1. YGe (space group Pnma): TM density of states within about 0.2 eV of the Fermi energy 0.455 states/eV per atom
2. Ti2Nb5Mo (space group I4/mmm), (100) surface, 11.4 Å film: rev-vdW-DF2 density of states within about 0.2 eV of the Fermi energy 1.556 states/eV per atom
3. BaRhIrSn2 (space group P4/nmm), (100) surface, 9.2 Å film: DFT-LDA density of states within about 0.2 eV of the Fermi energy 0.648 states/eV per atom
4. Co5ZrHf4 (space group P4/mmm), (110) slab, 8.8 Å film: r²SCAN density of states within about 0.2 eV of the Fermi energy 0.628 states/eV per atom, degree of spin polarisation around E_F 5.12 %, largest on-site spin moment 1.402 Bohr magnetons
5. Ni5Mo (space group P-62m), (10-10) slab, 15.1 Å film: mBEEF density of states within about 0.2 eV of the Fermi energy 1.146 states/eV per atom
6. Al2GaPdLa, (100) film, about 9 Å thick ({100} on the underlying tetragonal axes), with Tl for the outermost Al: HSE density of states within about 0.2 eV of the Fermi energy 0.508 states/eV per atom
7. Zn2ScLa (space group P4/mmm), (110) slab, 7.3 Å film: r²SCAN density of states within about 0.2 eV of the Fermi energy 0.910 states/eV per atom
8. PtAg (space group P-3m1), (10-11) surface, 9.3 Å film: HSE density of states within about 0.2 eV of the Fermi energy 0.557 states/eV per atom
9. vanadium(III) chloride (VCl3) (space group R-3), sheet, 1 layer: vdW-DF2 density of states within about 0.2 eV of the Fermi energy 0.996 states/eV per atom, degree of spin polarisation around E_F 100 %, largest on-site spin moment 1.878 Bohr magnetons
10. PtScMg (space group P-62m), (10-10) slab, 12.3 Å film: HSE03 density of states within about 0.2 eV of the Fermi energy 0.625 states/eV per atom
11. Ru5V4Zr (space group P4/mmm): OFR2 density of states within about 0.2 eV of the Fermi energy 1.103 states/eV per atom
12. Mg3RuRh2Sn3 (space group P-62m), (10-10) surface, 13.0 Å film: r²SCAN density of states within about 0.2 eV of the Fermi energy 0.506 states/eV per atom